[PBEsol on HSE06 geometries] hafnium(IV) oxide (Pca21), defect pair of Mg replacing Hf and Ta replacing Hf, charge -2, spin 1/2, about C1 symmetry, nucleus: Mg with 6 O at 2.12 to 2.30 Å, part of the defect, 3.65 Å from the atom with the most spin (remark: the electron may be partly the host's own; the isotropic part lacks core polarization): isotropic ²⁵Mg hyperfine coupling a = -0.43 MHz, axial ²⁵Mg hyperfine coupling b (A∥ = a + 2b) = -0.08 MHz